tetragonal ZnScZr2 (P4mm); DFT-HSE06; DOS near E_F (about ±0.2 eV) 0.832 states/eV per atom; average Fermi velocity 2.358 10⁵ m/s
tetragonal YTiIr2Al (I-4m2); HSEsol; DOS near E_F (about ±0.2 eV) 0.534 states/eV per atom
orthorhombic Ta2IrCo5 (Amm2); rev-vdW-DF2; DOS near E_F (about ±0.2 eV) 0.899 states/eV per atom
hexagonal NiAu3 (P63/mmc); DFT-r2SCAN; DOS near E_F (about ±0.2 eV) 0.577 states/eV per atom; relative energy vs. the P4/mmm polymorph 53.75 meV atom⁻¹
black P (Cmce), -2.25% uniaxial strain along [100]; r²SCAN+D3(BJ); DOS near E_F (about ±0.2 eV) 0.018 states/eV per atom; strain energy 6.016 meV atom⁻¹; σ_uniaxial (tensile > 0) -4.486 GPa
monoclinic La2AuCu (Pm); AM05; DOS near E_F (about ±0.2 eV) 0.875 states/eV per atom; average Fermi velocity 2.870 10⁵ m/s; Drude plasma energy ħω_p averaged over directions 3.214 eV; (ρλ)_avg over directions 17.91 10⁻¹⁶ Ω m²
rhombohedral Au2InPdSb2 (R3m); rev-vdW-DF2; DOS near E_F (about ±0.2 eV) 0.491 states/eV per atom
hexagonal Ti4AlSiC2 (P-6m2); rSCAN; DOS near E_F (about ±0.2 eV) 0.380 states/eV per atom
cubic MnAl (Pm-3m); optPBE-vdW; DOS near E_F (about ±0.2 eV) 1.096 states/eV per atom; average Fermi velocity 2.521 10⁵ m/s; DOS spin polarization near E_F -82.73 %; largest local magnetic moment (spin contribution) 1.849 μ_B [measured: MnAl (τ, P4/mmm): ordered moment 1.94 μB (for Mn)]
monoclinic Ir4Ga4AlB (C2/m); DFT-PBEsol; DOS near E_F (about ±0.2 eV) 0.292 states/eV per atom; Hill shear modulus 57.50 GPa; Young's modulus (Voigt–Reuss–Hill average) 156.5 GPa; polycrystalline Poisson's ratio ν (Hill average) 0.360; polycrystalline P-wave velocity 4.593 km s⁻¹; transverse wave speed c_T in a polycrystalline solid 2.145 km s⁻¹
hexagonal Cu3Sn (P63/mmc), +2% (0001) biaxial strain; DFT-r2SCAN; DOS near E_F (about ±0.2 eV) 0.277 states/eV per atom; average in-plane stress (tensile positive) 3.044 GPa
ScNi4Cu (F-43m), at 2 GPa; DFT-r2SCAN; DOS near E_F (about ±0.2 eV) 0.992 states/eV per atom